{"compound": "grain boundary diffusion of Zn along the Σ5 (310)[001] symmetric tilt grain boundary in fcc Cu", "method": "RPBE", "remark": "the same calculation in r2SCAN missed its lab check", "energy of the segregated solute minus that at its most stable site in bulk Cu [eV]": -0.17}